Simulation summary

According to HISS, Rh2Ga5 (C2/c) has a calculated energy band gap of 0.00 eV.

According to HSE06, MoZn3 (Pm-3m) has a mean density of states in a window of roughly ±0.2 eV centred on E_F of 0.176 states/eV per atom and an average band velocity magnitude at E_F of 6.038 10⁵ m/s.

According to r2SCAN, neutral oxygen at an interstitial site in TiIrP (Pnma) (24-atom cell, from the pure elements) has an energy of formation of -0.60 eV.

According to DD-RSH-CAM, Ge substituting for S (site 1 of 3) in monoclinic Ga2S3 (Cc) (1 in 24) has a calculated gap between the highest occupied and lowest unoccupied levels of 1.867 eV.

At the HSE06 level, ZrNbMo2Cr4C4 (I4mm) shows an incompressibility of 285 GPa.

According to HSE06, SrTiSn3 (11-20) (P63/mmc) (10.4 Å film) has a calculated energy band gap of 0.00 eV.

At the HSEsol level, PdAu4Ag4 (001) (I4/mmm) (4.0 Å film) (remark: doubtful: it includes the strain energy of another functional's geometry) shows a surface energy σ of 1.27 J/m2.

According to PET-OMat-S (machine-learned potential), W substituting for Nb in L12 NbRu3 (Pm-3m) (1 in 8) has a ΔE_sub of 0.24 eV.

At the r2SCAN level, ScPdIn2 (C2/m) shows a formation energy from the elements of -0.63 eV per atom.

According to PBEsol+D3(BJ), CrB-type YGe (Cmcm) has a mean density of states in a window of roughly ±0.2 eV centred on E_F of 0.473 states/eV per atom and an average band velocity magnitude at E_F of 4.853 10⁵ m/s.

According to HSE06, HgZn4Te5 (010) (Imm2) (10.9 Å film) has an ionization potential of 5.47 eV.

At the WC level, Zr2TiSiO8 (Pm) (remark: doubtful) shows an average electron effective mass of 4.40 m0.

At the PET-OMAD-S (machine-learned potential) level, neutral helium at an interstitial site in Sc2TeSe (P-6m2) (36-atom cell, from the pure elements) shows an energy of formation of 1.82 eV.

At the r2SCANh level, SrCaRuCuO6 (R3) (remark: doubtful) shows a maximum atom-resolved spin moment of 1.848 μB.

According to PET-MAD-S 1.6 (machine-learned potential), HfMoN2 (P-6m2) has a C44 of 7.41 GPa and a ν_H of 0.441.

At the LDA level, In3Ga4AlAs8 (Pm) shows an atomic volume of 24.2 Å³/atom.

At the r2SCAN level, wurtzite CdO (11-20) (P63mc) (5.4 Å film) shows an ionization potential of 5.95 eV.

At the MS0 level, Hf substituting for Zr (8-fold site) in Zr5Ge3N (P63/mcm) (5% Hf) shows a mean density of states in a window of roughly ±0.4 eV centred on E_F of 0.432 states/eV per atom.

At the r2SCAN level, gallium replacing tin in L21 MnCo2Sn (12.5% Ga) shows a mean density of states in a window of roughly ±0.4 eV centred on E_F of 0.606 states/eV per atom, a spin polarization around the Fermi energy of -4.40 %, a net spin magnetisation per cell of 41.17 μB and a maximum atom-resolved spin moment of 3.504 μB.

At the MACE-MPA-0 (machine-learned potential) level, a neutral Sc-on-Ga antisite (next to 5 Fe, 5 Ga and 2 Sc) in ScFe5Ga7 (Cm) (26-atom cell, from the pure elements) shows an energy of formation of 0.33 eV.

According to r2SCAN, aluminum replacing platinum (next to 9 Cu and 3 Pt) in PtCu (Pmc21) (1 in 12) has a mean density of states in a window of roughly ±0.4 eV centred on E_F of 0.546 states/eV per atom.

According to TM, antimony replacing phosphorus in BSi2P (I-42d) (1 in 16) (remark: doubtful: it includes the strain energy of another functional's geometry) has a ΔE_sub of 1.84 eV.

At the HSE06+D3(BJ) level, a 2D slab of TiMo4S8Se2 (Cm) (1 layer) (remark: doubtful) shows an E_vac − E_CBM of 5.80 eV.

At the PET-OMAD-S (machine-learned potential) level, Hg2Zn3Se2Te3 (11-20) (R3m) (8.6 Å film) shows a surface energy σ of 0.25 J/m2.

At the rVV10 level, Y2Sc3GaN6 (C2/m) (remark: doubtful: it includes the strain energy of another functional's geometry) shows a formation energy from the elements of -1.55 eV per atom.

According to PBEsol, a neutral indium-on-copper antisite in CaCu4In (F-43m) (24-atom cell) has a mean density of states in a window of roughly ±0.4 eV centred on E_F of 0.318 states/eV per atom.

At the r2SCAN level, a neutral Y-on-Mg antisite (site 2 of 3) in CaMg5Y4 (P4/mmm) (40-atom cell) shows a mean outward displacement of first-shell atoms from the defect site of 0.044 Å and a maximum change in position of a host atom of 0.125 Å.

According to LDA, a neutral niobium-on-tellurium antisite in Nb3Te2 (I4/mmm) (25-atom cell, Te-rich) (remark: doubtful: it includes the strain energy of another functional's geometry) has an energy of formation of 3.46 eV.

According to HSE12, antimony replacing tellurium (site 2 of 4) in Cd5Hg3Se2Te6 (Pmm2) (1 in 12) (remark: doubtful) has a net spin magnetisation per cell of 0.000 μB and a maximum atom-resolved spin moment of 0.000 μB.

According to r2SCAN+rVV10, ZrNiGe half-Heusler (110) (6.2 Å film) has a calculated energy band gap of 0.00 eV.

At the SCAN level, Hf substituting for Ga in zinc-blende GaP (F-43m) (1 in 16) (remark: doubtful: the moment doesn't fit the electron count, so bands are partly filled on this k-mesh) shows a net spin magnetisation per cell of 0.852 μB and a maximum atom-resolved spin moment of 0.318 μB.

At the MS-PBEl level, Co4Ni (100) (C2/m) (3.5 Å film) shows a work function of 4.43 eV.